- tetragonal lanthanum dicarbide (I4/mmm): PBEsol resistivity times mean free path, ρλ (in the basal plane) 14.09 10⁻¹⁶ Ω m², resistivity times mean free path, ρλ (along c) 9.589 10⁻¹⁶ Ω m²
- white tin (tin): PBE+D3(BJ) resistivity times mean free path, ρλ (in the basal plane) 7.841 10⁻¹⁶ Ω m², resistivity times mean free path, ρλ (along c) 9.376 10⁻¹⁶ Ω m²